First-principles data

compound & space group & method & result \\
\hline
orthorhombic RhS3Sb & Pnma, no. 62 & vdW-DF3-opt2 & mass density 5.45 g/cm³; decomposition energy ΔE_d (compound minus competing phases) -3 meV/atom \\
monoclinic InO4Os & P2/c, no. 13 & r²SCAN & heat of formation -1.38 eV/atom \\
tetragonal CaHf5Pd & I4/mmm, no. 139 & r²SCAN & V/N 24.0 A^3/atom \\
tetragonal BeCu3Te4(110) & I-42m, no. 121 & r2SCAN+rVV10 & surface energy σ 0.53 J/m² \\
orthorhombic NiO5V2 & Amm2, no. 38 & r2SCAN+U & mass density 4.35 g/cm³; decomposition energy ΔE_d (compound minus competing phases) 334 meV/atom; N(E_F) 0.34 per eV per atom \\
triclinic CrCuFeO3 & P-1, no. 2 & r2SCAN+U & maximum local magnetic moment 3.31 μ_B; saturation magnetization 0.00 T; ferromagnetic stabilization energy relative to the lowest competing magnetic order -39 meV per magnetic atom \\
monoclinic Mn2MoO6 & C2/m, no. 12 & r2SCAN+U & magnetic moment per atom 0.00 μB per atom \\
tetragonal GeIn2Po(102) & I-42d, no. 122 & r2SCAN+rVV10 & surface energy σ 0.56 J/m² \\